At the ωB97X-D3(BJ) level, gaseous HfCl4(AsH3) (name: (arsine)tetrachlorohafnium) shows a largest ∠Cl–Hf–Cl of 117 deg.